DFT results

When the (110) facet of HfNbIn in #107 (thickness t = 17.5 Å) is calculated with r2SCAN meta-GGA, the density of electronic states g(E) within roughly 0.2 eV on either side of the Fermi level is 1.223 states/eV per atom.

When Cd2Zn3HgS3Se3 in Cm is calculated with r2SCAN meta-GGA, the onset energy of strong light absorption (abs. coeff. 10/μm) is 2.682 eV, the reflectivity at 589 nm is 22.25 %, the refractive index at 589 nm is 2.749, the k at 589 nm is 0.296, the refractive index at 193 nm is 2.237 and the k at 193 nm is 2.043.

When CrAlF$_6$ in #163 is calculated with DD-r2SCANH, the calculated largest spacing between adjacent energy levels near the Fermi level is 9.507 eV, the calculated occupied-unoccupied gap is 9.507 eV and the highest spin magnetic moment among all atomic sites is 2.624 μ_B.

We ran PBEsol+DMFT on the (001) facet of Pt$_2$Ni$_5$ in #12 (thickness t = 5.7 Å) and found that its max. long-lived d moment (PM state) is 0.762 μ_B, its largest instantaneous d-shell magnetic moment is 1.062 μ_B and its effective mass enhancement is 3.105.